DFT results

## Sc5AsSe4 (space group I4/m)
r2SCAN+rVV10 results
remark: 95% if the elements aren't told apart
share of the equilibrium shape on its main form of face: 61 %

## Ti4GeSi7 (space group P-1)
r²SCAN results
remark: 44% if the elements aren't told apart
share of the equilibrium shape on its main form of face: 12 %

## Si2Se (space group Cmcm)
PBEsol results
share of the equilibrium shape on its main form of face: 91 %
elongation of the equilibrium shape: 1.22

## Ti3Co4Ga (space group P4/mmm, tetragonal)
r²SCAN results
remark: 74% if the elements aren't told apart
share of the equilibrium shape on its main form of face: 46.5 %